Calculated properties

Compound  Space group  Theory  Energy relative to the composition-weighted average of SnSiGe2 and PbSiGe2 in their I-42d forms [meV/atom]
SnPbSi2Ge4  I-4, tetragonal  DFT (PBE)  2.448